Simulation summary

Crystal, Space group, Method, Theoretical density [g/cc], Energy relative to competing phases [meV/atom], E_coh [eV atom⁻¹]
Ba2Li3N4Ta, C2/c, DFT (r2SCAN), 5.73, -24, 4.62